Calculated properties

At the WC level, Ba1 Co1 O1 S1 [Cmcm, No. 63] (+0.75% uniaxial deformation along [010]) shows a magnetic moment of 0.7 μB/atom.